compound, symmetry, case, method, remark, ideal strength in tension (first peak of the true stress vs. strain curve) [GPa], critical engineering strain ε_c at peak tensile stress [%], change in ideal tensile strength relative to the pure host [%]
AlN, P63mc, "ordered alloy with Mg on 1 of 8 Al sites, wurtzite structure, neutral Al7MgN8 cell of symmetry P3m1, in tension along [0001], other stresses relaxed", RPBE, not checked against measurements; earlier instabilities weren't tested, 31.6, 14.4, -11.0